formula & symmetry & case & method & remark & result \\
\hline
Mg$_4$Rh$_3$Ni & #166 & neutral rhodium-on-nickel antisite, 32-atom cell, from the pure elements & SevenNet-0 (machine-learned potential) & - & formation energy E$_f$ -0.47 eV \\
Mg3NiIn3Ge2 & P-62m & (10-10) surface, 18.8 Å film & r2SCAN meta-GGA & - & E$_{surf}$ 0.63 J/m² \\
Mg$_2$ZrTi & - & slab cut parallel to the (110) plane, about 8 Å thick, with Li for the outermost Mg & r2SCAN meta-GGA & - & electron spin polarization in an energy window around E$_F$ 17.26 %; maximum spin magnetic moment on a single atom 1.010 Bohr magnetons \\
Sc$_4$Ga$_3$Ge & #25 & neutral germanium-on-scandium antisite (next to 6 Ga and 1 Ge), 32-atom cell, from the pure elements & r2SCAN meta-GGA & - & formation energy E$_f$ 2.59 eV \\
TlGeSbBr6 & P312 & (11-20) surface, 7.1 Å film & HISS & doubtful: the cells may differ in a second way, such as a distortion that only some of them made, so their differences needn't come from the stated change & theoretical min. direct gap 3.585 eV \\
InGa$_7$P$_8$ & #119 & phosphorus-site arsenic (next to 4 Ga), 1 in 16 & r2SCAN meta-GGA & - & theoretical width of the largest electronic gap close to E$_F$ 1.711 eV; theoretical energy of the lowest unoccupied state relative to the highest occupied state 1.711 eV \\
ZrAuIn(11-20) surface & #194 & 7.2 Å film & GGA-PBEsol & - & work function φ 4.33 eV \\
Ta$_2$IrRu$_5$Si$_4$ & #139 & - & GGA-PBEsol & - & bulk modulus 278 GPa \\
Rb$_3$O$_4$F(1 0 0) surface & #139 & 10.1 Å film & r2SCAN meta-GGA & - & mean density of states in a window of roughly ±0.2 eV centred on E$_F$ 1.568 states/eV per atom \\
Mo$_2$Re$_2$S$_5$Te$_3$ & #6 & - & vdW-DF2 & doubtful: it includes the strain energy of another functional's geometry & ΔH$_f$ -0.28 eV/atom \\
Ti$_2$SbTe$_2$ & #166 & neutral tellurium interstitial, 35-atom cell & TM & - & mean density of states in a window of roughly ±0.4 eV centred on E$_F$ 0.703 states/eV per atom \\
TiCrIr6 intermetallic & #187 & neutral C in an interstitial position (C_i), simulation box of 24 atoms & GGA-PBEsol & - & mean density of states in a window of roughly ±0.4 eV centred on E$_F$ 0.612 states/eV per atom \\
Sc$_2$SbSe(1 0 0) surface & #62 & 10.2 Å film & r2SCAN meta-GGA & - & average nearest-neighbour interatomic distance 2.674 Å; film thickness t from the outermost nuclear positions 9.248 Å; minimum nearest-neighbour distance 2.516 Å \\
Fe8Pt4NiPd & Amm2 & - & GGA-PBEsol & - & density 13.13 g/cm³; average nearest-neighbour interatomic distance 2.499 Å; unit-cell parameter a 3.923 Å; cell parameter along the b axis 3.924 Å; lattice constant c 22.88 Å; mean separation ⟨d⟩ between nickel and its 13 closest neighbors 2.685 Å \\
NbMoSi(0 0 1) surface & #62 & 12.0 Å film & SCAN+rVV10 & doubtful: it includes the strain energy of another functional's geometry & E$_{surf}$ 2.79 J/m² \\
Nb2Co5Ir & I4/mmm & - & BEEF-vdW & - & mean density of states in a window of roughly ±0.4 eV centred on E$_F$ 1.031 states/eV per atom; ΔE$_{mix}$ vs. Pm-3m NbIr$_3$ and Pm-3m NbCo$_3$ 10.80 meV per atom \\
Sn$_2$GeSi & #6 & tin-site antimony (site 4 of 6), 1 in 12 & r2SCAN meta-GGA & - & mean density of states in a window of roughly ±0.4 eV centred on E$_F$ 0.164 states/eV per atom \\
Mg$_2$SeI$_2$ & #164 & - & r²SCAN+D3(BJ) & - & harmonic mean of the directional hole effective masses 0.543 m₀ \\
CaLa2Se4 & P2/m & neutral Ca-on-La antisite (site 1 of 2), 28-atom cell & GGA-PBEsol & - & theoretical width of the largest electronic gap close to E$_F$ 1.278 eV; theoretical energy of the lowest unoccupied state relative to the highest occupied state 0.000 eV \\
AuAg$_4$In(1 0 0) surface & #65 & 8.2 Å film & r²SCAN+D3(BJ)+SOC & doubtful & mean density of states in a window of roughly ±0.2 eV centred on E$_F$ 0.306 states/eV per atom \\
CaRhSiN(1 0 0) surface & #129 & 3.9 Å film & MACE-MPA-0 (machine-learned potential) & - & E$_{surf}$ 1.21 J/m² \\
HfTiNi$_2$(0 1 0) surface & #11 & 7.9 Å film & DFT-LDA & - & work function φ 4.35 eV \\
La4H11F & Cm & - & HSE06 hybrid DFT & - & theoretical band gap 1.77 eV \\
Pt$_2$Pd$_4$In(0 0 1) surface & #12 & 12.5 Å film & GGA-PBEsol & - & E$_{surf}$ 2.35 J/m² \\
ScTaCo$_2$Bi$_2$(1 0 0) surface & #31 & 4.3 Å film & DFT-LDA & doubtful: it includes the strain energy of another functional's geometry & E$_{surf}$ 1.61 J/m² \\
Zr$_2$AlN(11-20) surface & #166 & 6.4 Å film & HSE06 hybrid DFT & - & work function φ 2.96 eV \\
Mn$_3$Fe$_4$Co$_2$Ni(1 1 0) surface & #47 & 6.0 Å film & GGA-PBEsol & doubtful & net spin moment 1.00 μ_B/atom \\
CdHg$_2$Se$_2$Te & #8 & tellurium-site antimony, 1 in 6 & r²SCAN+D3(BJ) & - & substitutional energy 1.44 eV \\
ScRuRh$_2$B & #123 & neutral interstitial hydrogen atom, 30-atom cell, from the pure elements & PET-OMat-S (machine-learned potential) & - & formation energy E$_f$ -0.37 eV \\
HfAgZn(1 1 0) surface & #107 & 10.8 Å film & LDA (VWN) & doubtful: it includes the strain energy of another functional's geometry & E$_{surf}$ 1.63 J/m² \\
Pd$_2$Cu$_3$Ga$_8$ & #65 & - & GGA-PBEsol & - & θ$_D$ from the mean sound velocity 258.7 K \\
CoNiB$_2$ & #38 & - & MACE-MPA-0 (machine-learned potential) & - & ΔE$_{mix}$ vs. Cmcm CoB and Cmcm NiB 2.067 meV per atom \\